rhombohedral Zr2SiN (space group R-3m); GGA-PBEsol; elastic stiffness coefficient c13 144.3 GPa; elastic stiffness coefficient c33 236.8 GPa; elastic stiffness coefficient c44 57.73 GPa; Voigt-Reuss-Hill Poisson ratio ν_VRH 0.361; vL (polycrystal) 6.210 km/s; speed of sound (shear waves, polycrystal) 2.898 km/s
V2RhC (space group R-3m); GGA-PBEsol; elastic stiffness coefficient c13 151.5 GPa; elastic stiffness coefficient c33 499.4 GPa; elastic stiffness coefficient c44 89.30 GPa; isotropically averaged Drude plasma energy 5.201 eV; basal-plane Drude plasma energy ħω_p 6.024 eV; Drude plasma energy ħω_p along the c axis 2.924 eV
tetragonal ZnSiSb2 (space group I-42d); GGA-PBEsol; elastic stiffness coefficient c13 42.29 GPa; elastic stiffness coefficient c33 85.33 GPa; elastic stiffness coefficient c44 41.52 GPa; Voigt-Reuss-Hill Poisson ratio ν_VRH 0.262; vL (polycrystal) 4.388 km/s; speed of sound (shear waves, polycrystal) 2.492 km/s
tetragonal Ti2PtPd (space group P4/mmm); GGA-PBEsol; elastic stiffness coefficient c13 152.8 GPa; elastic stiffness coefficient c33 321.6 GPa; elastic stiffness coefficient c44 103.8 GPa; isotropically averaged Drude plasma energy 5.907 eV; basal-plane Drude plasma energy ħω_p 5.585 eV; Drude plasma energy ħω_p along the c axis 6.504 eV